DFT results

Task: estimate the r²SCAN result for a nanosheet of AgBiCl4 (in the unit cell of NaBiCl4).
Answer: computed direct band gap 1.941 eV